First-principles data

compound, symmetry, system, theory, calculated smallest direct gap [eV]
CaGeO5Zr, C2/c, "ε_biax = +1.6% in the (001) plane, all other strains zero", DD-RSH-CAM, 7.293